With HSE06, we obtain for Rb₂CdGeSe₄ [I4̄, no. 82] ([100], [001] shear strain component = +3%) an electron band mass of 0.31 m₀. With r2SCAN, we obtain for La4PSe3 [I4/mmm] (+1.5% biaxial strain in the (001) plane) an atomic volume of 29.1 Å³ per atom. With HLE17, we obtain for a two-dimensional (2D) nanosheet of indium(III) bromide (remark: doubtful) a hole effective mass (harmonic mean over directions) of 2.462 m₀. With r2SCAN, we obtain for La3Au2 [R-3c] a formation energy from the elements of -0.63 eV atom⁻¹. With PBEsol, we obtain for silicon carbide [P4̄m2, no. 115] a formation energy from the elements of 0.54 eV atom⁻¹. Experimentally, SiC (3C, F-43m) has a formation enthalpy of -0.325 eV/atom (298 K). With SCAN+rVV10, we obtain for MgLa₂Co₂ [Cmmm, no. 65] (NSP calculation) (remark: doubtful: it includes the strain energy of another functional's geometry) an energy relative to the ferromagnetically initialized state of 214.2 meV per Co atom. Calculations on Cs₂AgCl [Cmcm, no. 63] with PBEsol (remark: without LO-TO splitting) yield an ω_max(Γ) of 136 cm^-1. Calculations on RuZrNbN₂ [R3m, no. 160] with r2SCAN yield a near-Fermi-level density of states (DOS, window half-width ≈ 0.2 eV) of 0.544 states/eV per atom. With TASK, we obtain for a sheet of ZrSnTeS3 a theoretical band gap Eg of 0.00 eV. Calculations on ZrCo2P2 [P-3m1] with MACE-MPA-0 (machine-learned potential) yield a bulk modulus of 152 GPa. With PBEsol, we obtain for FeNi₃S₄ [P4̄3m, no. 215] an atomic volume of 16.0 Å³ per atom. Calculations on CoNi₃Sn₂ [P3̄m1, no. 164] (under biaxial strain of -2.4% in the (0001) plane) with r2SCAN yield a (0001) out-of-plane strain of 1.442 %. With SOGGA, we obtain for Mn2Co3Ga [P-3m1] a near-Fermi-level density of states (DOS, window half-width ≈ 0.4 eV) of 0.711 states/eV per atom, a spin polarisation in the vicinity of the Fermi level of 71.21 % and a largest local magnetic moment (spin contribution) of 2.639 Bohr magnetons. With HSE06, we obtain for MgYRh₂Ga₂ [P3̄m1, no. 164] a formation energy from the elements of -0.89 eV atom⁻¹. With r2SCAN, we obtain for L12 VRh₃ a near-Fermi-level density of states (DOS, window half-width ≈ 0.2 eV) of 0.553 states/eV per atom, an average Fermi velocity of 5.120 10⁵ m/s, an isotropic shear modulus μ (Hill approximation) of 169.1 GPa, a polycrystalline Young's modulus (Hill) of 422.2 GPa, an elastic modulus C11 of 441.0 GPa and an elastic modulus C12 of 198.7 GPa. Calculations on Ti₃TaCoAl₅ [P4mm, no. 99] with PBEsol yield an atomic volume of 15.0 Å³ per atom. Calculations on AgPtAu₆ [I4/mmm, no. 139] (under biaxial strain of +2.25% in the (110) plane) with PBEsol (remark: doubtful) yield a near-Fermi-level density of states (DOS, window half-width ≈ 0.2 eV) of 0.310 states/eV per atom and a ΔE vs. the undeformed cell of 7.488 meV atom⁻¹. With r2SCAN, we obtain for Ga₆AlAs₆Sb [R3m, no. 160] a formation energy from the elements of -0.43 eV atom⁻¹. Calculations on ordered In₀.₅Ga₀.₅P [Pmm2, no. 25] with PBEsol+D3 yield a near-Fermi-level density of states (DOS, window half-width ≈ 0.2 eV) of 0.351 states/eV per atom and an average Fermi velocity of 10.25 10⁵ m/s. With PBEsol, we obtain for NiTi [P31m, no. 157] (under uniaxial strain of -2% in the [0001] direction) a total magnetic moment per atom of 0.00 Bohr magnetons per atom. With PBEsol, we obtain for V₅Al₂C₃ [R3̄m, no. 166] a bulk modulus of 199 GPa. With PBEsol, we obtain for SrAuP [P6₃/mmc, no. 194] an isotropic shear modulus μ (Hill approximation) of 43.36 GPa, a polycrystalline Young's modulus (Hill) of 108.5 GPa, an elastic modulus C11 of 170.4 GPa, an elastic modulus C12 of 63.92 GPa, an elastic modulus C13 of 33.47 GPa and an elastic modulus C33 of 93.33 GPa. With rMS-RPBEl, we obtain for Ir4Mn [C2/m] (at 4 GPa) a theoretical band gap Eg of 0.00 eV. Calculations on CeBiTe [P4/nmm] (-4.5% biaxial strain in the (100) plane, other dimensions held) with r2SCAN (remark: doubtful: the cells may be in different spin or electronic states, so their differences needn't come from the stated change) yield a total magnetic moment per atom of 0.26 Bohr magnetons per atom.